Simulation summary

a-InGaZnO₄, O atom (bonded to 2 In, 1 Ga and 1 Zn; to 3 In, 1 Ga and 1 Zn without the defect; 2.33 Å from the defect) at an O vacancy (charge +2; the missing O was bonded to 3 In and 1 Ga; nearest metals Ga at 2.1 Å, In at 2.3 Å, In at 2.4 Å, In at 2.5 Å and Zn at 3.1 Å)
functional: DFT-r2SCAN
remark: such values missed their lab check; a learned potential made the glass; includes a lasting rearrangement of the glass
quadrupole coupling C_Q of ¹⁷O: -1.75 MHz
field-gradient asymmetry η: 0.85